DFT results

* NaLiUO₄ (No. 26): HSE06 hybrid DFT computed E_g 3.92 eV